First-principles data

HSE06 predicts that MnSbTe (P3m1) has a density of states within about 0.2 eV of the Fermi level of 0.419 states/eV per atom, a spin polarisation near the Fermi level of -3.28 % and a largest spin moment on one atom of 3.890 μB.
r2SCAN+SOC gives Ti substituting for Ca in CaZnPtGe2 (I-4m2) (1 in 5) a density of states within about 0.4 eV of the Fermi level of 0.295 states/eV per atom.
vdW-DF2 gives a thin (110)-oriented layer of lithium calcium cobalt hydride LiCaCoH6 (thickness ≈ 9 Å, Br substituted for the outermost H) (remark: doubtful) a spin polarisation near the Fermi level of 27.06 % and a largest spin moment on one atom of 0.570 μB.
r2SCAN gives HgZn5Se2Te4 (P3) a lattice constant a of 7.378 Å and a lattice constant c of 7.027 Å.